Cs₂TlAsF₆ in Fm3̄m | r²SCAN + SOC | valence-band spin-splitting energy: 0.00 meV | spin-splitting parameter α of the valence band: 0.00 eV Å | spin-orbit split-off energy of the conduction band: 0.78 eV | spin-splitting energy ΔE (CB): 0.00 meV | coefficient α of the linear-in-k spin splitting in the conduction band: 0.00 eV Å
Cs8As2Te in Immm | r²SCAN + SOC | valence-band spin-splitting energy: 0.00 meV | spin-splitting parameter α of the valence band: 0.00 eV Å | spin-splitting energy ΔE (CB): 0.00 meV | coefficient α of the linear-in-k spin splitting in the conduction band: 0.00 eV Å
CsLi₂I₃ in P4̄m2 | r²SCAN + SOC | valence-band spin-splitting energy: 20 meV | spin-splitting parameter α of the valence band: 0.23 eV Å | spin-splitting energy ΔE (CB): 0.00 meV
Ca₃BiP in Pnma | r²SCAN + SOC | valence-band spin-splitting energy: 0.00 meV | spin-splitting parameter α of the valence band: 0.00 eV Å | spin-splitting energy ΔE (CB): 0.00 meV | coefficient α of the linear-in-k spin splitting in the conduction band: 0.00 eV Å
Cs₃KAu₆S₅ in P31m | r²SCAN + SOC | valence-band spin-splitting energy: 0.00 meV | spin-splitting parameter α of the valence band: 0.07 eV Å | spin-splitting energy ΔE (CB): 1 meV
C₃₀H₃₈N₄O₆S₂ in P1̄ | r²SCAN + SOC | valence-band spin-splitting energy: 0.00 meV | spin-splitting parameter α of the valence band: 0.00 eV Å | spin-splitting energy ΔE (CB): 0.00 meV | coefficient α of the linear-in-k spin splitting in the conduction band: 0.00 eV Å
CeTiO₄ in P2/c | r²SCAN + SOC | valence-band spin-splitting energy: 0.00 meV | spin-splitting parameter α of the valence band: 0.00 eV Å | spin-splitting energy ΔE (CB): 0.00 meV | coefficient α of the linear-in-k spin splitting in the conduction band: 0.00 eV Å
Y₂MoO₆ in C2/c | r²SCAN + SOC | valence-band spin-splitting energy: 0.00 meV | spin-splitting parameter α of the valence band: 0.00 eV Å | spin-splitting energy ΔE (CB): 0.00 meV | coefficient α of the linear-in-k spin splitting in the conduction band: 0.00 eV Å
BaGa₂Sb₂ in Pnma | r²SCAN + SOC | valence-band spin-splitting energy: 0.00 meV | spin-splitting parameter α of the valence band: 0.00 eV Å | spin-splitting energy ΔE (CB): 0.00 meV | coefficient α of the linear-in-k spin splitting in the conduction band: 0.00 eV Å
ScVNi2Sn2 in Pmn21 | r²SCAN + SOC | valence-band spin-splitting energy: 0.00 meV | spin-splitting parameter α of the valence band: 0.11 eV Å | spin-splitting energy ΔE (CB): 0.00 meV | coefficient α of the linear-in-k spin splitting in the conduction band: 0.11 eV Å
BaSbO₂At in Cmcm | r²SCAN + SOC | valence-band spin-splitting energy: 0.00 meV | spin-splitting parameter α of the valence band: 0.00 eV Å | spin-splitting energy ΔE (CB): 0.00 meV | coefficient α of the linear-in-k spin splitting in the conduction band: 0.00 eV Å
Sc3VO7 in C2221 | r²SCAN + SOC | valence-band spin-splitting energy: 0.00 meV | spin-splitting energy ΔE (CB): 0.00 meV
Cs₂TiSe₂S in P1̄ | r²SCAN + SOC | valence-band spin-splitting energy: 0.00 meV | spin-splitting parameter α of the valence band: 0.00 eV Å | spin-splitting energy ΔE (CB): 0.00 meV | coefficient α of the linear-in-k spin splitting in the conduction band: 0.00 eV Å
Zn₂GeF₈ in C2/m | r²SCAN + SOC | valence-band spin-splitting energy: 0.00 meV | spin-splitting parameter α of the valence band: 0.00 eV Å | spin-splitting energy ΔE (CB): 0.00 meV | coefficient α of the linear-in-k spin splitting in the conduction band: 0.00 eV Å
Ag₂CdGeTe₃Se in Cm | r²SCAN + SOC | valence-band spin-splitting energy: 120 meV | spin-splitting parameter α of the valence band: 3.1 eV Å | spin-splitting energy ΔE (CB): 70 meV | coefficient α of the linear-in-k spin splitting in the conduction band: 2.0 eV Å
ZnMo₂O₇ in P2₁ | r²SCAN + SOC | valence-band spin-splitting energy: 0.00 meV | spin-splitting energy ΔE (CB): 30 meV
Tl2Pb2USe6 in C2/m | r²SCAN + SOC | valence-band spin-splitting energy: 0.00 meV | spin-splitting parameter α of the valence band: 0.00 eV Å | spin-splitting energy ΔE (CB): 0.00 meV | coefficient α of the linear-in-k spin splitting in the conduction band: 0.00 eV Å
Na3WO4Cl in P4/nmm | r²SCAN + SOC | valence-band spin-splitting energy: 0.00 meV | spin-splitting parameter α of the valence band: 0.00 eV Å | spin-splitting energy ΔE (CB): 0.00 meV | coefficient α of the linear-in-k spin splitting in the conduction band: 0.00 eV Å
C10H6Cl3NO2S in P-1 | r²SCAN + SOC | valence-band spin-splitting energy: 0.00 meV | spin-splitting parameter α of the valence band: 0.00 eV Å | spin-splitting energy ΔE (CB): 0.00 meV | coefficient α of the linear-in-k spin splitting in the conduction band: 0.00 eV Å
Sr3H5Cl in Cmcm | r²SCAN + SOC | valence-band spin-splitting energy: 0.00 meV | spin-splitting parameter α of the valence band: 0.00 eV Å | spin-splitting energy ΔE (CB): 0.00 meV | coefficient α of the linear-in-k spin splitting in the conduction band: 0.00 eV Å
Sc₂VO₄(AsO₄) in I4̄m2 | r²SCAN + SOC | valence-band spin-splitting energy: 0.00 meV | spin-splitting energy ΔE (CB): 0.00 meV
CaTiGeO5 in C2/c | r²SCAN + SOC | valence-band spin-splitting energy: 0.00 meV | spin-splitting parameter α of the valence band: 0.00 eV Å | spin-splitting energy ΔE (CB): 0.00 meV | coefficient α of the linear-in-k spin splitting in the conduction band: 0.00 eV Å
C₁₂H₁₂N₄O₂S in P1̄ | r²SCAN + SOC | valence-band spin-splitting energy: 0.00 meV | spin-splitting parameter α of the valence band: 0.00 eV Å | spin-splitting energy ΔE (CB): 0.00 meV | coefficient α of the linear-in-k spin splitting in the conduction band: 0.00 eV Å
C₁₇H₁₇NO₂S in P2₁ | r²SCAN + SOC | valence-band spin-splitting energy: 0.00 meV | spin-splitting energy ΔE (CB): 0.00 meV
type-VIII clathrate Si | r²SCAN + SOC | valence-band spin-splitting energy: 0.00 meV | spin-splitting energy ΔE (CB): 0.00 meV
PbPaNS₂ in P4/nmm | r²SCAN + SOC | valence-band spin-splitting energy: 0.00 meV | spin-splitting parameter α of the valence band: 0.00 eV Å | spin-splitting energy ΔE (CB): 0.00 meV | coefficient α of the linear-in-k spin splitting in the conduction band: 0.00 eV Å
Ag₂Rh₂TiS₆ in C2/m | r²SCAN + SOC | valence-band spin-splitting energy: 0.00 meV | spin-splitting parameter α of the valence band: 0.00 eV Å | spin-splitting energy ΔE (CB): 0.00 meV | coefficient α of the linear-in-k spin splitting in the conduction band: 0.00 eV Å
Tl₃AgI₅ in P6̄2c | r²SCAN + SOC | valence-band spin-splitting energy: 0.00 meV | spin-splitting energy ΔE (CB): 4 meV
LiClO₄·H₂O in C2/c | r²SCAN + SOC | valence-band spin-splitting energy: 0.00 meV | spin-splitting parameter α of the valence band: 0.00 eV Å | spin-splitting energy ΔE (CB): 0.00 meV | coefficient α of the linear-in-k spin splitting in the conduction band: 0.00 eV Å
CsNbO(P₂O₇) in P2₁/c | r²SCAN + SOC | valence-band spin-splitting energy: 0.00 meV | spin-splitting parameter α of the valence band: 0.00 eV Å | spin-splitting energy ΔE (CB): 0.00 meV | coefficient α of the linear-in-k spin splitting in the conduction band: 0.00 eV Å
Cs₃Cr₂O₈H in C2/m | r²SCAN + SOC | valence-band spin-splitting energy: 0.00 meV | spin-splitting parameter α of the valence band: 0.00 eV Å | spin-splitting energy ΔE (CB): 0.00 meV | coefficient α of the linear-in-k spin splitting in the conduction band: 0.00 eV Å
RbAuH₄ in C2/c | r²SCAN + SOC | valence-band spin-splitting energy: 0.00 meV | spin-splitting parameter α of the valence band: 0.00 eV Å | spin-splitting energy ΔE (CB): 0.00 meV | coefficient α of the linear-in-k spin splitting in the conduction band: 0.00 eV Å